Computed values

We ran r²SCAN on an In atom (bonded to 4 O; to 5 O without the defect; 2.53 Å from the defect) at an O vacancy holding one H (charge +1; as H on metal; the missing O was bonded to 4 In; nearest metals In at 2.2 Å, In at 2.2 Å, In at 2.5 Å, In at 2.6 Å and Ga at 3.6 Å) in a-InGaO (In:Ga = 2:1) (remark: such values missed their lab check, which had only other elements; a learned potential made the glass; the sign means little, as η is near 1) and found that its quadrupole coupling C_Q of ¹¹⁵In is 263 MHz and its field-gradient asymmetry η is 0.98.
We ran HSE06 on r2SCAN geometries on an In atom (bonded to 5 O; 3.91 Å from the defect) at an O vacancy with one H 2.8 Å away (charge -1; as H on metal; the missing O was bonded to 3 In; the metals nearest to the vacant site are In at 1.5 Å, In at 1.9 Å, In at 2.3 Å, In at 2.8 Å and In at 3.4 Å) in a-InZnO (In:Zn = 5:1) (remark: such values missed their lab check, which had only other elements; a learned potential made the glass; metals trap two of the electrons, and in HSE06 such forms are almost never as stable as charge +1) and found that its quadrupole coupling C_Q of ¹¹⁵In is -153 MHz.